Computed values

rev-vdW-DF2 run on splitting of surface-bound SiH2Cl2 into surface-bound SiH2Cl and one chlorine adatom on the Si termination of C54-TiSi2(111) precovered with C6H6 at an areal density of 1.7 nm⁻², simulation cell of 1.82 nm² in the surface plane (remark: not checked against measurements; it may split as it lands) finished: ΔE_r (each adsorbed species calculated separately) = -0.35 eV
HSE06 on r2SCAN geometries run on ZnTe (F-43m) with I on 3.12% of the Te sites (5.6×10²⁰ cm⁻³), periodic array of neutral dopants, at the undoped r2SCAN+rVV10 lattice, no spin-orbit coupling (remark: not checked against measurements) finished: change in VBM energy due to doping, with the host atom cores as reference = -0.063 eV, unfolded spectral weight of the valence band maximum = 98 %, I contribution to the valence band maximum = 1.0 %, doping-induced conduction band edge shift (aligned at the host cores) = -0.079 eV, unfolded spectral weight of the conduction band minimum = 97 %, I contribution to the conduction band minimum = 1.9 %
HISS run on beta-Si3N4, complex formed by the silicon vacancy and a hydrogen interstitial defect, total spin moment of 0 μB in the -1 charge state and 1 μB in the -2 charge state, with a metastable structure in the -1 charge state (remark: one charge is never the lowest (negative U); this method missed its lab check) finished: E(2-/-) - E_VBM = 2.18 eV, E_CBM - E(2-/-) = 4.45 eV
LAK on r2SCAN geometries run on amorphous In-Ga-Zn-O (In:Ga:Zn = 1:3:6), Zn atom (bonded to 4 O; 3.42 Å from the defect) (the lower in coupling of 2 such) at an O vacancy with one H 2.5 Å away (charge -1; as H on metal; the missing O was bonded to 1 Ga and 2 Zn; the metals nearest to the vacant site are Zn at 1.3 Å, Ga at 1.7 Å, Ga at 2.8 Å, Zn at 2.9 Å and Zn at 3.4 Å) (remark: such values missed their lab check; a learned potential made the glass; metals trap two of the electrons, and in HSE06 such forms are almost never as stable as charge +1) finished: ⁶⁷Zn quadrupole coupling constant (C_Q) = 19.0 MHz
r²SCAN run on Cr at the (21-31) twin boundary in hcp Ru, substituting on the most compressed Ru site, one solute atom per 0.93 nm² (remark: this method missed its lab check) finished: E_seg relative to a substitutional site in bulk Ru (negative if bound) = -0.10 eV
PBEsol on r2SCAN geometries run on Ni2Al3 [#164], vacancy-assisted lithium migration, on the Ni sublattice, in a pair with one Ni vacancy (remark: not checked against measurements; the whole cell distorts, so it may depend on the cell's size; activation energies built on it missed their lab check) finished: migration barrier in all three dimensions = 2.50 eV, E_saddle,max (solute hops) − E_min (solute–vacancy pair) = 1.40 eV
PW6B95-D3(BJ)//ωB97X-D3(BJ) run on the gas-phase ligand exchange BH2Br + SiH4 → BH3 + SiH3Br (remark: not checked against measurements) finished: 298 K activation enthalpy for the singlet channel measured from the separated-reactant asymptote = 36.3 kJ mol⁻¹
DD-PBE0 on HSE06 geometries run on monoclinic HfO2 [#14], complex formed by substitutional carbon on the oxygen site and substitutional scandium on the hafnium site, charge +2, spin 1/2, on the O site with 3 Hf at a mean 2.08 Å, about C1 symmetry, nucleus: Hf with 6 O at 2.03 to 2.29 Å and 1 C at 2.44 Å, 2.44 Å from the atom with the most spin finished: Voronoi spin population of the atom = 0.052 electrons
r²SCAN run on amorphous In-Ga-Zn-O (In:Ga:Zn = 2:3:1), O atom (bonded to 3 Ga; 3.62 Å from the defect) at an O vacancy holding one H (charge -1; as H on metal; the missing O was bonded to 2 In and 2 Ga; nearest metals Ga at 1.8 Å, In at 2.4 Å, Ga at 2.5 Å, In at 3.1 Å and In at 3.3 Å) (remark: not checked against measurements; a learned potential made the glass; it may ionize in a larger cell; metals trap two of the electrons, and in HSE06 such forms are almost never as stable as charge +1; without the cell's charged background, about 0.2 eV higher per unit of positive charge; with the core hole its sign may differ) finished: initial-state O 1s core-level binding energy shift relative to the O average in the defect-free film = 0.35 eV, O 1s BE shift (initial state only, same atom, defective minus pristine) = -0.32 eV
detailed balance with unit sticking on r2SCAN+rVV10//rev-vdW-DF2 run on PH3 surface species on a NiAl(100) slab with aluminum termination (remark: the same calculation in rev-vdW-DF2 missed its lab check on binding energies) finished: log10 of the thermal desorption rate constant k_des in s⁻¹ at 200 °C = 5.8, log10 of the thermal desorption rate constant k_des in s⁻¹ at 300 °C = 7.4, log10 of the thermal desorption rate constant k_des in s⁻¹ at 400 °C = 8.5
GGA-PBEsol run on uncovered (110) face of molybdenum, band of the antisymmetric C-H stretch of CH2 bonded to C and three Mo (one mode per cell) at the reacting site after the step ZnEt2 → ZnEt* + Et*, lateral cell size 1.1 nm² (remark: such values missed their lab check in r2SCAN+rVV10; the product may have lower forms) finished: harmonic frequency ω = 2549 cm⁻¹
r2SCAN+rVV10 run on hydrogenated amorphous silicon carbonitride (SiCN:H) with 39% H (modelled as Si36N22C28H54), one CO2 molecule, at one cell's bottleneck, in a ring of 14 Si, 8 C and 6 N atoms, centred 1.98 Å from the nearest atom of the undisturbed glass, closest contact O to H 2.27 Å, at the transition state (remark: the glass is a bond-switching model; for the intact gas, which may also react with the glass) finished: net AIM charge on the molecule = -0.04 e, maximum intramolecular bond distance = 1.169 angstrom, largest atomic displacement u_max (glass atoms only) = 0.86 angstrom, strain energy of the glass network = 0.22 eV
GGA-PBEsol run on adsorbed niobium cluster of 5 atoms on single-layer WS2, lowest-energy geometry found, no chemical reaction with the support (remark: the same calculation in r2SCAN+rVV10 missed its lab check) finished: energy per atom relative to the bulk metal = 2.46 eV, energy to split into supported clusters of 3 and 2 atoms = 3.60 eV
harmonic transition-state theory on rev-vdW-DF2 run on reaction AlBr* + H* → Al* + HBr* on Al-terminated D023-ZrAl3(110) (remark: this method missed its lab check on barriers; the path's real top is probably higher; only an estimate, as no saddle converged) finished: log10 of the forward rate constant in s⁻¹ at 200 °C, per site at unit coverages = -3.4, log10 of the forward rate constant in s⁻¹ at 300 °C, per site at unit coverages = -0.3, log10 of the forward rate constant in s⁻¹ at 400 °C, per site at unit coverages = 1.9, base-10 logarithm of the per-site reverse rate constant in s⁻¹ at 300 °C and unit coverages = 12.1
ωB97M-V//ωB97X-D3(BJ) run on the gas-phase oxidative addition RhCp + HF → RhHCpF finished: Eckart tunneling correction factor for the highest transition state on the singlet pathway at 100 °C = 1.8, Eckart tunneling correction factor for the highest transition state on the singlet pathway at 200 °C = 1.5, Eckart tunneling correction factor for the highest transition state on the singlet pathway at 300 °C = 1.3, Eckart tunneling correction factor for the highest transition state on the singlet pathway at 400 °C = 1.2
r²SCAN run on amorphous In-Ga-Zn-O (In:Ga:Zn = 1:4:1), O atom (bonded to 2 Ga and 1 Zn; 3.09 Å from the defect) at an O vacancy holding two H (charge 0; as two H on metals; the missing O was bonded to 1 In, 1 Ga and 2 Zn; nearest metals Zn at 1.9 Å, Zn at 2.0 Å, In at 2.2 Å, Ga at 2.3 Å and Ga at 3.6 Å) (remark: such values missed their lab check; a learned potential made the glass; includes a lasting rearrangement of the glass) finished: electric quadrupole coupling constant C_Q of the O-17 nucleus = 3.77 MHz, electric field gradient asymmetry parameter = 0.67
r2SCAN+rVV10 run on vitreous InGaZnO4, reaction Zn-O + HCl → Zn-Cl + H-O of one molecule with one Zn-O bond, post-reaction, one 2.01 Å Zn–O bond taken as typical, attacked Zn bonded to 4 O, leaving O to 2 Zn and 2 In angled at 107°, 118°, 127° from the bond (remark: a learned potential made the glass; other bonds change too; the molecule falls apart with no barrier) finished: separation between the Zn under attack and the departing O = 3.71 angstrom, internuclear distance r between the attacked zinc and the chlorine of the attacking molecule = 2.41 angstrom, distance between the Cl of the molecule and the transferred H = 3.05 angstrom, internuclear distance r from the migrating H to the leaving-group O = 0.98 angstrom
LAK on r2SCAN geometries run on amorphous Ga-Zn oxide (Ga:Zn = 2:1), Ga atom (bonded to 4 O; 2.76 Å from the defect) at an O vacancy (charge 0; the missing O was bonded to 2 Ga and 1 Zn; nearest metals Zn at 1.3 Å, Ga at 1.6 Å, Ga at 2.8 Å, Ga at 3.2 Å and Ga at 3.5 Å) (remark: such values missed their lab check; a learned potential made the glass; includes a lasting rearrangement of the glass) finished: ⁷¹Ga quadrupolar coupling constant C_Q = 20.0 MHz
PBEsol + harmonic transition-state theory on rescaled r2SCAN geometries and vibrations run on HfB2 [#191], migration of the chlorine interstitial, direction of minimum diffusivity, lying in the (001) plane (remark: not checked against measurements; most of the impurity would be trapped at vacancies, so a measured diffusivity would be lower) finished: log10 of the diffusion coefficient in m²/s at 100 °C = -20.3, log10 of the diffusion coefficient in m²/s at 400 °C = -14.4, log10 of the diffusion coefficient in m²/s at 800 °C = -11.7, effective activation energy of diffusivity, −k_B d(ln D)/d(1/T), at 400 °C = 0.98 eV, log₁₀ of the diffusivity prefactor in m²/s at 400 °C = -7.1
r²SCAN run on Zr-doped Al Σ5 (310)[001] symmetric tilt grain boundary (fcc), area per solute atom of 1.01 nm² (remark: not checked against measurements; may depend on the cell's size) finished: solute segregation energy at the fracture surface, lowest-energy site of both surfaces, relative to a substitutional site in bulk Al (negative means attraction to the surface) = 0.16 eV
r2SCAN on r2SCAN+rVV10 geometries run on vitreous GeO2, reaction Ge-O + CH3OH → Ge-OCH3 + H-O of one molecule with one Ge-O bond, for one 1.77 Å Ge–O bond chosen for its low-energy transition state, attacked Ge coordinated by 4 O, leaving O by 2 Ge, Ge–O–Ge angle 124° (remark: not checked against measurements; a learned potential made the glass; other bonds change too) finished: initial-state energy (molecule next to the bond) referenced to the free gas and the bare glass = -0.71 eV
RPBE//rev-vdW-DF2 run on *HCHO → *HCO + *H on PF3*-precovered Ir(111), 2.9 PF3* nm⁻², simulation cell of 1.03 nm² in the surface plane (remark: not checked against measurements) finished: ΔE_r (each adsorbed species calculated separately) = -0.61 eV
ωB97X-D3(BJ) run on protolytic elimination of HCl from RhCl2I + HI to form RhClI2 in the gas phase (remark: a ground state's spin is unsure) finished: ΔS of reaction at 1 bar and 298 K = -11.4 J/(mol K), zero-point vibrational energy contribution to the heat of reaction = 2.9 kJ mol⁻¹
r²SCAN run on defect complex V_O + 2 H near the heterointerface of an amorphous HfO2 film on amorphous SiO2, 1.2 Å deep in a-HfO2, measured from interface 1 (remark: one site in one model; the passivant doesn't stay bonded at the defect; the same calculation in HSE06 missed its lab check) finished: ε(+4/+2) − E_VBM, a-HfO2 = 2.01 eV
HSE run on vacant Ga site near the interface of Al2O3 on a GaAs(001) substrate with Ga termination, interface 1 (Al2O3 on the upper cation-terminated (001) face of GaAs), 3.2 Å into GaAs, bonded to 4 As (remark: one site in one model; includes a wider rearrangement of the stack; the defect moves or rebonds away from this site; not converged with the cell's size; this method missed its lab check) finished: ε(+1/-3) − E_VBM, a-Al2O3 = 3.75 eV, E_CBM(a-Al2O3) − ε(+1/-3) = 1.69 eV
rev-vdW-DF2 on r2SCAN+rVV10 geometries run on vitreous ZnSnO3, reaction Zn-O + NH3 → Zn-NH2 + H-O of one molecule with one Zn-O bond, single representative site, r(Zn–O) = 2.09 Å, 4 O on the attacked Zn, 2 Sn + 1 Zn on the leaving O, angles to the bond 95°/140° (remark: not checked against measurements; a learned potential made the glass; other bonds change too; the search is unsure in glasses with a metal) finished: initial-state energy (molecule next to the bond) referenced to the free gas and the bare glass = 1.46 eV
RPBE on rescaled r2SCAN geometries run on TaAs [#109], free-standing 1.17 nm thick (001) film, 8 atomic planes, different top and bottom terminations (top: Ta), ordered array of 8.4 F adatoms per nm² on the upper surface (remark: this method missed its lab check on elements' work functions) finished: (Φ_top + Φ_bottom)/2 = 5.50 eV
r²SCAN run on P substituting for Si at the coincidence interface of Pnma NiSi(010) with Ta-terminated WC-type TaN(0001), substituting on the most compressed Si site, one solute atom per 1.42 nm², matched at 5:19 surface cells, rotated by 7.4°, TaN strained by 3.5% and -3% (remark: not checked against measurements; an idealized interface, with no sites tried inside the TaN) finished: segregation energy E_seg (zero: solute substituting in bulk NiSi, negative: bound) = -0.28 eV
PBEsol ΔSCF on r2SCAN+rVV10 geometries run on bare GaN(10-10), C atom (in C6O5W; bonded to W, and to N of the surface) of reacted W(CO)6 (split into C6O5W (on Ga and N) and O (on Ga)), coverage 1.01 per nm² (remark: its lab check passed, but had no case like this; other products may be lower; less sure, as electrons probably drifted into a level that the hole pulls down) finished: C 1s BE (vs. E_vac of the adsorbate-free surface, one-point calibration to experiment) = 290.30 eV
r²SCAN run on wurtzite-structure Al0.75Sc0.25N with 6.25% cation-site occupancy by silicon and 2.08% charge-compensating metal-site vacancies, biaxially strained (-3%) (0001) film, single Al32Sc12Si3N48 SQS, coherent polarization reversal through the layered hexagonal phase (remark: not checked against measurements) finished: polarization switching barrier = 496.5 meV per formula unit, energy of the switched state referenced to the as-built state, dopants staying on the same sites = -1.8 meV per formula unit, spontaneous polarisation along c, taken as half the switched charge = 132.6 μC/cm2
r2SCAN+rVV10 run on clean TiN(100), C atom (in CO; bonded to O, and to Ti of the surface) of the adsorbed product of the step CCTBA → CO* + C11H10Co2O5* (CCTBA dissociates at its Co-C bond), areal coverage of 0.86 per square nanometer (remark: the product may have lower forms) finished: length of the C–O bond = 1.13 angstrom, C(adsorbate)-Ti(surface) bond distance = 2.18 angstrom, height z (z = 0 at the top heavy atom of the adsorbate-free surface) = 2.1 angstrom
r²SCAN run on wurtzite GaN with Mg on 16.7% of the cation sites and Hf on 16.7% of the cation sites, (0001) film at 0% biaxial strain, one quasi-random Ga32Mg8Hf8N48 cell, uniform polarization reversal through the layered hexagonal structure (remark: not checked against measurements) finished: polarization switching barrier = 346.3 meV per formula unit, energy of the switched state referenced to the as-built state, dopants staying on the same sites = -1.0 meV per formula unit, spontaneous polarisation along c, taken as half the switched charge = 120.5 μC/cm2